VASP (PBEsol with hybrid band edges) gives GaN (cubic, dopant Mg, dopant density 10^16/cm³, growth temp. 950 °C, anion share 0.7) an acceptor binding energy of 0.127 eV.
VASP (PBEsol with hybrid band edges) predicts that Cu2O containing 10^15 Na atoms/cm³, grown at 600 °C and anion richness 1 (0 = anion-poor, 1 = anion-rich) has an acceptor binding energy of 0.145 eV and a log10 of the compensating charge concentration in cm⁻³ of 18.15.